DFT results

Crystal	Case	Theory	Remark	Result
CH2CH2OH adsorbed on Mo(110) precovered with 5.3 Br per nm²	1.12 nm² cell	rev-vdW-DF2	the layer rearranges into a higher form than its reference, and a lower one may exist	O-H bond length within the adsorbate 0.98 Å
CH<sub>2</sub>OH(ads) on CoAl(110) with Al/Co termination	-	rev-vdW-DF2	-	O-H bond length within the adsorbate 0.98 Å
SiCl3OH adsorbed on Si-terminated tetragonal WSi2(112)	-	rev-vdW-DF2	-	O-H bond length within the adsorbate 0.98 Å; O-Si bond length within the adsorbate 1.62 Å; longest Si-Cl bond length within the adsorbate 2.06 Å